PtTiGe (space group P4₂/mmc) / PET-OMat-S (machine-learned potential) / total energy with respect to the F4̄3m-ordered phase 269.6 meV/atom
SnHfS₂Te₂ (space group Imma) / PET-MAD-S 1.6 (machine-learned potential) / volume per atom 27.6 A^3/atom
PtCo₆Ge₄ (space group P3m1), (0001)-plane biaxial strain: +3%, cell clamped out of plane / PET-OMat-S (machine-learned potential) / strain energy per atom 26.46 meV/atom / average in-plane stress (tensile positive) 9.897 GPa
PtTaHf₂S₈ (space group P3m1) / vdW-DF-C09 / ΔHf -1.45 eV/atom
Na2Hg2GeSn (space group P-6m2) / DFT (PBEsol) / ΔHf -0.13 eV/atom
Mn₄C₂PSe (space group P6̄m2) / r2SCAN+rVV10 / magnetization M 1.32 Bohr magnetons per atom
TiCaSeO₆ (space group P312), with the lattice vectors of CaGeSeO₆ / PBEsol+DMFT / calculated energy gap 3.98 eV
Sc5RhAu4 (space group P4/mmm) / DFT (PBEsol) / density of states N(E) averaged over approximately EF ± 0.2 eV 0.734 states/eV per atom
ordered Ag₂CdSi₀.₅Ge₀.₅S₄ (space group Pm) / DFT (r2SCAN) / mh* (harmonic average over directions) 1.000 m_0
Hf₂LaKO₆ (space group Amm2), starting from the monoclinic Cm structure / DFT (PBEsol) / relative energy vs. the Amm2 polymorph 0.00 meV/atom
NiPd₄Ru₄ (space group I4/mmm), +2% uniaxial deformation along [001] / DFT (r2SCAN) / volume per atom 14.0 A^3/atom
MoTaNb₂ (space group Fm3̄m), with the lattice vectors of Nb₂WMo / hybrid DFT (HSE06) / density of states N(E) averaged over approximately EF ± 0.2 eV 0.843 states/eV per atom / Fermi velocity averaged over the Fermi surface 7.581 10⁵ m/s